Simulation summary

| compound | symmetry | system | functional | remark | maximum phonon energy [meV] |
|---|---|---|---|---|---|
| Ru4Si12Y3 | Cmce | - | PBEsol | - | 59 |
| O4VY | I41/amd | holes | PBEsol on HSE06 bands | At their thermal speed the carriers would travel less than 0.5 nm between collisions, so transport in bands, which the calculation assumes, doesn't hold | 120 |
| AsNdPd | P63/mmc | - | r²SCAN | - | 30 |
| P2Rh2Sr | I4/mmm | - | r²SCAN | - | 46 |
| baddeleyite (O2Zr) | - | electrons | PBEsol on HSE06 bands | - | 101 |
| Al4Ca2CoGe2 | I4/mmm | - | r²SCAN | - | 48 |
| Ge6Ir7Lu4 | Im-3m | - | PBEsol with spin–orbit coupling | - | 33 |
| Cu3Ni2Y | P6/mmm | - | r²SCAN | - | 40 |
| DyInMg | P-62m | - | r²SCAN | - | 36 |
| Al2AsSb | P-4m2 | electrons | PBEsol on HSE06 bands | - | 46 |
| AuBiYb | P63mc | - | PBEsol with spin–orbit coupling | - | 15 |
| Er5Si3 | P63/mcm | - | r²SCAN | - | 37 |
| Pd2SiSnSr | P4/nmm | - | r²SCAN | - | 39 |
| CuAu-type IrNb | - | - | PBEsol with spin–orbit coupling | - | 34 |
| NiTiY | P4/nmm | - | r²SCAN | - | 35 |
| Hf2Ni | I4/mcm | - | r²SCAN | - | 27 |
| AuNb2Sn | I4/mmm | - | PBEsol with spin–orbit coupling | - | 29 |
| Sc3MgRu2 | P4/mmm | - | r²SCAN | - | 39 |
| Ni2Si | Pmmn | - | r²SCAN | - | 55 |
| PdScZn | Cmcm | - | r²SCAN | - | 30 |
| IrMg3 | P63cm | - | PBEsol with spin–orbit coupling | - | 43 |
| PdRhSe4 | P2/m | - | r²SCAN | - | 30 |
| Er3Cu4Si4 | Immm | - | r²SCAN | - | 50 |
| AuHf | P4/nmm | - | PBEsol with spin–orbit coupling | - | 20 |
| MoW | Fd-3m | - | PBEsol with spin–orbit coupling | - | 32 |
| SrNi2Al9 | P6/mmm | - | r²SCAN | - | 58 |
| L10 PtZn | - | - | r²SCAN | - | 27 |
| L12 YPt3 | Pm-3m | - | PBEsol with spin–orbit coupling | - | 26 |
| Ca3Pd2Ga2 | Pbcm | - | PBEsol | - | 27 |
| TaW7 | P4/mmm | - | r²SCAN | - | 28 |
| polar orthorhombic HfO2 | Pca21 | electrons | PBEsol on HSE06 bands with spin–orbit coupling | - | 96 |
| C3NSc8 | R-3m | - | r²SCAN | - | 76 |